Calculated properties

indium gallium aluminum nitride (In2GaAlN4) [Cm], (010) face, d_slab = 6.7 Å
functional: GGA-PBE
surface energy γ: 1.4 J m-2

zirconium platinum germanide (ZrPtGe) [F-43m], (110) face, d_slab = 4.3 Å
functional: GGA-PBEsol
surface energy γ: 2.0 J m-2

manganese iron phosphide (MnFeP2) [Pmn2_1], (010) face, d_slab = 5.2 Å
functional: PET-OMat-S (machine-learned potential)
surface energy γ: 2.3 J m-2

tantalum niobium phosphide (TaNbP4) [Cm], (010) face, d_slab = 4.9 Å
functional: GGA-PBEsol
surface energy γ: 2.2 J m-2

GeO2 (germanium(IV) oxide) [I4_1/amd], (001) face, d_slab = 13.7 Å
functional: GGA-PBEsol
surface energy γ: 1.9 J m-2

In2Bi [P-6m2], (11-20) surface, 8.1 Å film
functional: GGA-PBEsol
surface energy γ: 0.4 J m-2

cadmium zinc selenide (CdZnSe2) [Cm], (010) face, d_slab = 6.2 Å
functional: SevenNet-0 (machine-learned potential)
surface energy γ: 0.3 J m-2

anti-CdI2-type dititanium monoxide [P-3m1], (10-10) face, d_slab = 10.3 Å
functional: GGA-PBE
surface energy γ: 2.6 J m-2

indium gallium aluminum arsenide (InGaAlAs3) [Imm2], (010) face, d_slab = 10.3 Å
functional: PET-OMAD-S+D3(BJ) (machine-learned potential)
surface energy γ: 0.9 J m-2

iron cobalt boride (FeCoB) [Fmmm], (110) face, d_slab = 5.3 Å
functional: GGA-PBEsol
surface energy γ: 3.0 J m-2

cubic aluminium arsenide, (110) face, d_slab = 10.1 Å
functional: PET-MAD-S 1.6+D3(BJ) (machine-learned potential)
surface energy γ: 1.0 J m-2

cubic zirconium oxide sulfide, (001) face, d_slab = 11.3 Å
functional: DFT-LDA
surface energy γ: 1.7 J m-2

AgCuAl3 intermetallic [P3m1], (11-20) face, d_slab = 6.3 Å
functional: DFT-LDA
remark: doubtful: it includes the strain energy of another functional's geometry
surface energy γ: 1.1 J m-2

PtAg3Cu4 intermetallic [R3m], (11-20) face, d_slab = 6.8 Å
functional: DFT-LDA
remark: doubtful: it includes the strain energy of another functional's geometry
surface energy γ: 1.9 J m-2

rock-salt GaN [Fm-3m], (001) surface, 8.5 Å film
functional: PET-OMat-S (machine-learned potential)
surface energy γ: 0.8 J m-2

rutile TiO2 [P42/mnm], (110) surface, 6.4 Å film
functional: rigid-ion Morse (force field)
surface energy γ: 1.5 J m-2
measured: TiO2 (rutile, P42/mnm): mean surface energy = 2.2 J/m² (surface enthalpy)

Fe (elemental iron) [Fm-3m], (001) face, d_slab = 8.5 Å
functional: DFT-LDA
remark: doubtful
surface energy γ: 4.2 J m-2
measured: Fe (Im-3m): mean surface energy = 2.1 J/m² (generally measured just below the melting point)

FeAl [Pm-3m], (110) surface, 10.2 Å film
functional: GGA-PBE
surface energy γ: 1.9 J m-2

CsCl-type RbBr [Pm-3m], (110) surface, 8.6 Å film
functional: PBE+D4
remark: doubtful: it includes the strain energy of another functional's geometry
surface energy γ: 0.2 J m-2

LiGaO2 [Pna21], (010) surface, 9.6 Å film
functional: MACE-MPA-0+D3(BJ) (machine-learned potential)
surface energy γ: 1.5 J m-2

HfZrO4 (hafnium zirconate) [Cmmm], (100) face, d_slab = 10.2 Å
functional: GGA-PBEsol
surface energy γ: 1.2 J m-2

AgAl intermetallic [R-3m], (10-11) face, d_slab = 5.1 Å
functional: EAM (force field)
surface energy γ: 1.1 J m-2

Co3Pd2 [I4/mmm], (110) surface, 3.7 Å film
functional: MEAM (force field)
surface energy γ: 2.0 J m-2

tungsten molybdenum silicide (W2MoSi6) [C222], (001) face, d_slab = 13.2 Å
functional: GGA-PBEsol
surface energy γ: 2.3 J m-2